First-principles data

* Li2CaRuCl8 (P-1): HSE06 calculated E_gap 2.0 eV
* BaMgPd2In4 (Amm2): r²SCAN reflectance at 450 nm 57 %, reflectance at 550 nm 61 %, reflectance at 633 nm 63 %, reflectance at 650 nm 64 %
* Ba5Ga4Se10 (Fmm2): r²SCAN+rVV10 elastic constant C44 28.2 GPa, elastic constant C55 19.1 GPa, elastic constant C66 30.0 GPa
* Cr2Ni3Rh4 (C2/m): r²SCAN (remark: metallic, and in good metals electrons carry most of the heat) ratio of bulk modulus to shear modulus 1.79, P-wave velocity VP 5.88 km s⁻¹, transverse speed of sound 3.33 km s⁻¹, vm 3.70 km s⁻¹, Debye temperature (ΘD) 473 K, minimum lattice thermal conductivity 1.3 W/(m K)
* NdZnSbO (P4/nmm): r²SCAN shear modulus 29.0 GPa, modulus of elasticity in tension 76.4 GPa, Poisson ratio 0.32, density ρ 6.93 g/cm^3, bulk modulus B 68.0 GPa, universal anisotropic index 1.6
* Zr4Rh3Au (Imm2): r²SCAN Zr 4d projected DOS at the Fermi level (states/eV per Zr atom) 1.06, Rh 4d projected DOS at the Fermi level (states/eV per Rh atom) 0.30, Au 5d projected DOS at the Fermi level (states/eV per Au atom) 0.078
* Ba2FeAs2 (Ibam): r²SCAN+rVV10 log-log slope of magnetic moment versus volume 0.18, bulk modulus B 42.9 GPa
* AgS2 (P2/c): HSE06 calculated E_gap 0.0 eV
* Hf4SiN2 (Cmcm): r²SCAN imaginary dielectric function ε2 (interband only) at 3 eV 11, imaginary dielectric function ε2 (interband only) at 5 eV 8.0
* monoclinic SnF2: r²SCAN elastic constant C11 28.3 GPa, elastic constant C12 12.7 GPa, elastic constant C13 15.7 GPa, elastic constant C22 21.0 GPa, elastic constant C23 11.0 GPa, elastic constant C33 43.0 GPa
* FeCo2NiN (P4/mmm): r²SCAN elastic constant C11 435 GPa, elastic constant C12 111 GPa, elastic constant C13 112 GPa, elastic constant C33 396 GPa, elastic constant C44 78.5 GPa, elastic constant C66 88.1 GPa
* Bi14MoO24 (P1): HSE06 calculated smallest direct band-gap energy Eg,dir 3.86 eV, calculated SOC-corrected band gap 3.47 eV, calculated spin-orbit-corrected direct band-gap energy 3.51 eV
* La3Co4Si4 (I-43m): r²SCAN B0 104 GPa
* InUI6 (C2/m): r²SCAN+rVV10 calculated E_gap 0.0 eV
* L12 Ag3Au: r²SCAN 400–700 nm absorption cross section per volume of a sphere in water in the small-particle limit 45 μm²/μm³, 700–1350 nm absorption cross section per volume of a sphere in water in the small-particle limit 0.59 μm²/μm³
* Ti2CSe (R3m): r²SCAN ⟨V_Bader⟩(Ti) 9.2 Å³, ⟨V_Bader⟩(C) 13.9 Å³, ⟨V_Bader⟩(Se) 21.3 Å³
* MnH10As4O16 (P-1): r²SCAN+U+rVV10 shifted to the HSE06 gap n at 589 nm along the indicatrix axis 43° from the crystallographic c axis 1.62, refractive index for 589 nm light polarised at an angle of 30° to the b-axis 1.66, refractive index at 589 nm for light polarized at 33° to a 1.69
* Sr3MgZn2 (P4/mmm): r²SCAN reflectance at 450 nm 58 %, reflectance at 550 nm 59 %, reflectance at 633 nm 63 %, reflectance at 650 nm 64 %
* Ca2MnPaO6 (P21/c): r²SCAN+U separation of the two highest valence bands in the VBM spin channel 0.02 eV
* ScNiZnIn (F-43m): r²SCAN Fermi-level density of states 0.45 per eV per atom
* AgSbCl6 (C2/m): r²SCAN+rVV10 Vzz(Ag) 9.01 ×10²¹ V/m², quadrupole asymmetry parameter for silver 0.33, Vzz(Sb) -2.73 ×10²¹ V/m², quadrupole asymmetry parameter for antimony 0.55, Sb quadrupolar coupling magnitude 35.9 MHz, highest Sb NQR frequency 10.2 MHz
* LaMg3 (Fm-3m): r²SCAN lightness (L*) 85, color coordinate a* -5, b* coordinate in CIELAB colour space -1, CIELAB chroma 5
* Mg8PtIn5 (I-4m2): r²SCAN N(EF) including spin-orbit coupling 0.32 per eV per atom
* Li4Pu3SbS8 (R-3m): HSE06 calculated E_gap 1.9 eV
* Tl3La2BiTe6 (C2/m): r²SCAN+rVV10 energy above the ground-state hull 13 meV atom⁻¹, cohesive energy 3.74 eV atom⁻¹, density ρ 7.06 g/cm^3, formation energy with SOC -0.928 eV atom⁻¹
* V(SO4)2 (C2/m): r²SCAN+U+rVV10 electron m* (∥ c) 0.88 mₑ
* ScAu2Ge (Cmcm): r²SCAN real dielectric function ε1(633 nm) 2.6, dielectric loss factor ε″ at 633 nm wavelength 28
* Mg14ZnVO16 (Pmmm): r²SCAN+U average QTAIM charge of Mg 1.74 e, average QTAIM charge of Zn 1.31 e, average QTAIM charge of V 1.45 e, average QTAIM charge of O -1.70 e
* Hg2RhF8 (P-1): r²SCAN mean combined spin moment of each Rh atom and the polarization it induces 1 μB
* Y6CTe3S2 (C2/m): r²SCAN mean imaginary dielectric constant ε₂ due to interband transitions at wavelengths of 800 to 2500 nm 11
* CsRbPtSe2 (Imm2): r²SCAN+rVV10 electron band mass 0.84 mₑ
* CaAuO2 (C2/m): r²SCAN hole effective mass along [010] 0.34 mₑ, hole effective mass at 30° from the c* axis 0.91 mₑ, hole effective mass along a direction 3° from [101] 2.7 mₑ